Simulation summary

CuCdHgAlSe4 (space group I-4) | PBEsol | incompressibility 61 GPa
2H-SiC (space group P63mc) | GFN1-xTB (tight binding) | incompressibility 203 GPa [lab value: SiC (phase not stated): bulk modulus 230.2 GPa (Birch-Murnaghan fit to 68.4 GPa with K0' = 4, diamond anvil cell compression)]